Computed values

At the r2SCAN+rVV10 level, Mg3 Se1 Te2 [Cc] shows an electrons per atom (filled shells, Te 5s) of 1.9, a band centre from the valence band top (filled shells, Te 5s) of -9.81 eV, an electrons per atom (filled shells, Te 5p) of 5.3, a band centre from the valence band top (filled shells, Te 5p) of -1.29 eV, an electrons per atom (filled shells, Se 4p) of 5.4 and a band centre from the valence band top (filled shells, Se 4p) of -2.03 eV. At the r²SCAN level, Ta2MnSi3 [P63/mmc] shows a Curie temperature of 160 K, a mean field temperature of 204 K, a Curie Weiss temperature of 204 K and a magnon bandwidth of 156 meV. According to r²SCAN, La2ScGa2 [C2/m] has a formation energy of -0.57 eV/atom. At the r²SCAN level, Ag2 Pd1 Y1 [Cmcm] shows a plasma frequency of 4.26 eV, a rms Fermi velocity of 6.12 ×10⁵ m/s, a resistivity times mean free path of 17.4 ×10⁻¹⁶ Ω m², a lowest plasma frequency of 3.01 eV, a highest plasma frequency of 5.36 eV and a resistivity times mean free path along best axis of 11.7 ×10⁻¹⁶ Ω m².